DFT results

- the reaction AlH2(N(CH3)3)* → AlH2* + N(CH3)3* on Al-terminated Al3Ti(110): optB88-vdW//rev-vdW-DF2 (remark: this method puts whole depositions too far uphill) reaction energy at infinite separation of the adsorbed species 0.07 eV
- aqueous F⁻ attack on cluster-modeled low-k organosilicate (SiF3-CH3) with Si-C bond rupture, no further explicit waters, etchant at 1 mol/L, associative path: PBE0-D3(BJ)/SMD//B3LYP-D4 (remark: this method missed its lab check; rough, as its top isn't a saddle; B3LYP-D4 and ωB97M-V disagree, so the saddle may be misplaced; with so few waters the separated reactants lie too high, so the etchant seems too reactive) Gibbs free energy barrier at 25 °C (largest rise from the reactants or any preceding minimum) 249.4 kJ/mol, log10 of the Eyring rate constant per bond (s⁻¹) at 25 °C and 1 M etchant -30.9
- the aqueous cleavage of the Ge-O bond of GeCl3-OGeH3 (a cluster model of GeO2) by acid hydrolysis with H3O⁺, 3 further explicit waters, etchant at 1 mol/L, associative path: ωB97M-V/SMD//B3LYP-D4 (remark: this method missed its lab check) electronic energy change from the isolated reactants to intermediate 3 (adduct) -26.6 kJ/mol, ΔEel(separated reactants → TS4, Ge–O scission) -2.4 kJ/mol, ΔEel(separated reactants → product complex) -27.0 kJ/mol
- the aqueous cleavage of the Si-O bond of SiF3-OSi(OH)3 (a cluster model of SiO2) by water (helped by ethylenediamine), 3 further explicit waters, etchant at 1 mol/L, associative path: ωB97M-V/C-PCM//B3LYP-D4 (remark: this method missed its lab check) Gibbs free energy barrier at 25 °C (largest rise from the reactants or any preceding minimum) 41.7 kJ/mol, log10 of the Eyring rate constant per bond (s⁻¹) at 25 °C and 1 M etchant 5.5
- bare Cu(100), ordered monolayer of the phosphonic acid C10H6F17O3P (R-PO(OH)2 → RPO3* + H2, R = 1H,1H,2H,2H-perfluorodecyl), 3.16 molecules per nm², 1 per cell: rev-vdW-DF2 (remark: this kind of calculation missed its lab check) ML thickness (top atom of uncoated substrate to top atom of film, leaving out H) 13.5 Å
- monoclinic As2Se3 (P21/c), Sn on Se's site, on the 4e site with 2 As neighbours at a mean 2.41 Å, with the pure elements as reservoirs: HSE06 (remark: not checked against measurements) midgap formation energy 1.25 eV, defect charge state q (EF at midgap) 0.00 e, formation energy at the VBM for charge state +2 -0.28 eV, formation energy at the VBM for charge state 0 1.25 eV, formation energy at the VBM for charge state -1 2.93 eV, formation energy at the VBM for charge state -2 4.69 eV
- Pca2_1 HfO2 (001) slab in vacuum (4 cation layers), bulk polarization along c, pristine surfaces, named by the polarization of the unrelaxed slab: HSE06 on r²SCAN+rVV10 geometries (remark: not checked against measurements) energy of the uncleaved crystal above the bulk monoclinic phase (space group P21/c) 72.4 meV per cation
- the product complex of the gas-phase ligand exchange MoO2F2 + AlI3 → MoO2FI + AlFI2, singlet: r²SCAN-D4//ωB97X-D3(BJ) (remark: not checked against measurements) relative enthalpy ΔH at 298 K (isolated reactants taken as zero) -141.8 kJ/mol
- wurtzite AlN with 16.7% B and 16.7% Lu on the cation sublattice, relaxed lattice parameters and positions (zero stress), one Al32B8Lu8N48 SQS, no configurational averaging: r²SCAN+rVV10 mean Z* of N normal to the c axis -2.64 e, Z*33(N), mean, with axis 3 along c -2.79 e
- t-phase ZrO2 (P42/nmc) with 18.8% Yb (cation-site basis) and 4.69% compensating O vacancies (O-site basis), relaxed lattice parameters and positions (zero stress), one Zr26Yb6O61 SQS, no configurational averaging: LDA (remark: the same calculation in r2SCAN+rVV10 missed its lab check; the polar phase is strongly distorted; nearer to cubic than to tetragonal) ΔE relative to the polar Pca2_1 phase -83.8 meV per formula unit
- F-transfer step from adsorbed PFO to the Ru(0001) surface, PFO* → PO* + F*: optB88-vdW//rev-vdW-DF2 (remark: not checked against measurements) reaction energy at infinite separation of the adsorbed species 0.17 eV
- hafnon (hafnium silicate), tungsten interstitial defect: DD-RSH-CAM (remark: a lower state may be missing; spin-orbit coupling matters here, and is left out; less sure for a partly filled d or f shell; this method missed its lab check) (2−/4−) transition level above the valence band 7.40 eV, (2−/4−) transition level below the conduction band 1.46 eV